Computed values

wurtzite GaN (P63mc), interstitial F next to interstitial H, charge +1, spin 1/2, about C1 symmetry, nucleus: Ga with 4 N at 1.89 to 1.94 Å, 1.89 Å from the atom with the most spin | HSE (remark: a lower, rearranged state exists) | CQ(⁶⁹Ga) 28.7 MHz | ηQ 0.52 | Voronoi spin population of the atom -0.007 electrons | atomic s spin population ρs (PAW sphere) -0.005 electrons | PAW-sphere p spin population of the atom -0.013 electrons | d-orbital spin population in the atom's PAW sphere 0.007 electrons
β-Ga2O3 (C2/m), Al on Ga's site next to interstitial O, charge -1, spin 1/2, on the Ga site with 6 O at a mean 2.00 Å, about C1 symmetry, nucleus: Ga with 5 O at 1.86 to 1.99 Å, 1.99 Å from the atom with the most spin | r2SCAN on HSE06 geometries (remark: this charge is never the stable one) | CQ(⁶⁹Ga) -16.1 MHz | Voronoi spin population of the atom -0.009 electrons